With PBEsol, we obtain for a SnCdNa₂Te₄(100) slab in I-42m, #121 (8.2 Å film) an E_vac − E_CBM of 4.49 eV.

With RPBE, we obtain for a TaSiC₂(11-20) slab in P6₃mc, #186 (6.4 Å film) a calculated VBM–CBM gap of 0.00 eV.

Experimentally, NiSi (Pnma) has a formation enthalpy of -20.5 kcal/mol, or -0.444 eV/atom (298 K). With LDA, we obtain for NiSi in Pmmn a heat of formation of -0.48 eV/atom.

With PBEsol, we obtain for a neutral In vacancy (next to 3 In and 3 Te) in In4Te3 in R-3m (28-atom cell, In-rich) (remark: doubtful) an E_f of 0.55 eV.

With PBEsol, we obtain for ZrVTe8 in P422 a D(E) averaged from about 0.4 eV below to about 0.4 eV above EF of 0.369 states/eV per atom, a spin polarisation near the Fermi level of 8.30 % and a largest on-site spin moment of 0.603 μ_B.

Calculations on Mn on the Al site (Mn_{Al}) in B2 RhAl in Pm-3m, #221 (1 in 16) with MACE-MPA-0 (machine-learned potential) yield a substitutional energy of 1.38 eV.

Calculations on Cd₄KP₃ in R-3m, #166 (under -3% of biaxial strain in the (0001) plane) with AM05 yield a calculated HOMO-LUMO gap of 0.098 eV.

With PBEsol, we obtain for Bi2OSe2 in P4/nmm a cell volume per atom of 23.6 Å³/atom.

With LDA, we obtain for the (101) surface of Bi2O2Se in I4/mmm (7.4 Å film) an E_vac − E_CBM of 3.33 eV.

With LDA, we obtain for Pb on the Sb site (Pb_{Sb}) (site 1 of 2) in GeSb₂S₄ in R3m, #160 (1 in 8) a substitutional energy of -0.62 eV.

With WC, we obtain for a MgPbSe₂(11-20) slab in R-3m, #166 (4.1 Å film) a calculated VBM–CBM gap of 2.21 eV.

Calculations on MgHgCd₃Se₅ in Cm, #8 with r2SCAN yield a CBM effective mass of 0.10 mₑ.

With PBE, we obtain for ReMoNbS₆ in Cm, #8 a direction-averaged hole mass mh (harmonic mean) of 0.853 mₑ.

With PBE, we obtain for Hf substituting for Ta (site 2 of 2) in TiTa3C4 in Pmmm (1 in 12) a length of lattice vector a of 3.151 Å, a unit-cell parameter b of 4.454 Å, a unit-cell edge length c of 6.296 Å, a mean distance between the dopant and its 6 nearest neighbours of 2.263 Å and a volumetric strain based on volume per atom of 0.670 %.

Calculations on Al₃In₅P₈ in R3m, #160 with PBEsol yield a length of lattice vector a of 4.046 Å and a unit-cell edge length c of 79.40 Å.

Calculations on Hf3Zr5N8 in P-6m2 with LDA yield a D(E) averaged from about 0.4 eV below to about 0.4 eV above EF of 0.249 states/eV per atom.

Calculations on BiGa₂Se₄ in P4/nnc, #126 with r2SCAN yield a length of lattice vector a of 7.877 Å and a unit-cell edge length c of 12.64 Å.

With HSE06, we obtain for a 2D sheet of MoWSe₄ in Pmmn, #59 (2 layers) an E_vac − E_CBM of 3.71 eV.

With PBEsol, we obtain for hexagonal niobium disilicide a D(E) averaged from about 0.2 eV below to about 0.2 eV above EF of 0.368 states/eV per atom.

Calculations on La₄N₃H₃ in P2/m, #10 with PBEsol yield a cell volume per atom of 16.7 Å³/atom.

Calculations on InAlO₃ in P6₃/mmc, #194 with mBJ yield a calculated widest band gap in the vicinity of the Fermi level of 4.325 eV and a calculated HOMO-LUMO gap of 4.325 eV.

With LDA, we obtain for Mn on the Ni site (Mn_{Ni}) in marcasite-type nickel diarsenide (25% Mn) a D(E) averaged from about 0.4 eV below to about 0.4 eV above EF of 0.347 states/eV per atom.

Calculations on an InSc₄N₅(010) slab in Immm, #71 (9.0 Å film) with LDA yield a calculated VBM–CBM gap of 0.64 eV.

With LDA, we obtain for an AgPAsI(110) slab in Pmm2, #25 (8.2 Å film) (remark: doubtful) a D(E) averaged from about 0.2 eV below to about 0.2 eV above EF of 0.168 states/eV per atom.